Simulation summary

Q: What does HSE06-D3(BJ)//r2SCAN+rVV10 give for the reaction SnCl2(g) + H* → SnHCl2* (insertion in a surface bond) at a surface Si atom on H-Si(110) surface (1.25 nm² cell) (remark: not checked against measurements)?
A: The reactant adsorption energy (negative if bound) is -0.74 eV and the ΔE_rxn (separated reactants → product) is -0.66 eV.